Calculated properties

With r2SCAN (VASP), we obtain for O substituting for Si at the (0001) single Shockley-type stacking fault, (3,1) in Zhdanov notation, in CSi (P6₃mc, hexagonal) (4H polytype, Zhdanov numbers counted towards the Si face, charge 0) (remark: not checked against measurements) a stacking-fault segregation energy (site closest to the fault plane, bulk h-site reference, negative if favorable) of 0.012 eV and an E_seg (lowest-energy site near the SF vs. bulk h site, negative = bound) of -0.013 eV.

With PBEsol on r2SCAN geometries, we obtain for phosphorus replacing sulfur at the intrinsic stacking fault on the (111) plane in SZn (F4̄3m, cubic) (charge -1) (remark: not checked against measurements) a dopant segregation energy at the site closest to the fault plane, taken from the side of the polar fault with the lower dopant energy, negative values meaning segregation is favored of 0.027 eV and a dopant segregation energy at the most favorable site near the fault, taken from the side of the polar fault with the lower dopant energy, negative values meaning segregation is favored of 0.005 eV.

With RPBE on r2SCAN geometries, we obtain for interstitial oxygen atom at an I₂-type stacking fault on (0001) in Hf (P6₃/mmc, hexagonal) (remark: not checked against measurements) a minimum segregation energy over the fault sites (E_seg < 0 when bound) of -0.044 eV.

Calculations on O on P's site at the coherent twin boundary on (111) in GaP (F-43m) (a rotation twin, charge +1) with r2SCAN (VASP) (remark: not checked against measurements; uncertain by about 0.005 eV from the potential step across the fault) yield a dopant segregation energy at the site closest to the fault plane, taken from the side of the polar fault with the lower dopant energy, negative values meaning segregation is favored of -0.033 eV.

Calculations on the Si-terminated (021) surface of C49-TiSi₂ containing one As-on-Ti point defect at a depth of 1.0 Å (axes a < c < b, As relaxes off the site) with r2SCAN+rVV10 on rescaled rev-vdW-DF2 geometries (remark: the same calculation in rev-vdW-DF2 missed its lab check on pure metals; the real surface would probably be partly covered by its own adatoms; reference state: metastable, as a structure with a displaced host atom lies lower) yield an E_segr from a like site at 4.5 Å depth to this site (negative if exothermic) of -2.11 eV.

With RPBE on r2SCAN geometries, we obtain for In solute atom at an Os lattice site near the I2 SF on (0001) of Os (P6₃/mmc, hexagonal) (remark: not checked against measurements; the reference site may not be converged) a segregation energy at the site closest to the fault plane (negative = bound) of -0.949 eV.

Calculations on He interstitial at the (111) coherent twin boundary in AsB (F4̄3m, cubic) (a rotation twin, charge 0) with PBEsol on rescaled r2SCAN geometries (VASP) (remark: not checked against measurements) yield a minimum segregation energy over the fault sites (E_seg < 0 when bound) of -0.378 eV.

Calculations on Ir in place of one Rh atom 0.2 Å below the Al/Rh-terminated RhAl(110) surface with RPBE on rescaled rev-vdW-DF2 geometries (remark: the same calculation in rev-vdW-DF2 missed its lab check on pure metals; reference state: run without spin, though it may be magnetic) yield an E_segr from a like site at 4.3 Å depth to this site (negative if exothermic) of -0.01 eV.

Calculations on Ir in place of one Si atom in the top plane of the Si/Ti-terminated Ti5Si3(0001) surface with RPBE on rescaled rev-vdW-DF2 geometries (remark: the same calculation in rev-vdW-DF2 missed its lab check on pure metals; reference state: run without spin, though it may be magnetic) yield an E_segr from a like site at 5.1 Å depth to this site (negative if exothermic) of -0.22 eV.

Calculations on lanthanum replacing gold at the intrinsic stacking fault on the (111) plane in Au (Fm3̄m, cubic) with r2SCAN (VASP) (remark: not checked against measurements) yield a segregation energy at the site closest to the fault plane (negative = bound) of -0.124 eV.

With BEEF-vdW on rescaled rev-vdW-DF2 geometries, we obtain for Pt-substituted NiAl(100) (Al-terminated, one Al → Pt, site depth 2.9 Å) (remark: the same calculation in rev-vdW-DF2 missed its lab check on pure metals) an E_segr from a like site at 5.7 Å depth to this site (negative if exothermic) of -0.59 eV.

With rev-vdW-DF2, we obtain for Cu on one N site 2.1 Å below the TiN(100) surface (remark: this method missed its lab check on pure metals; reference state: run without spin, though it may be magnetic) an E_segr from a like site at 4.3 Å depth to this site (negative if exothermic) of 0.06 eV.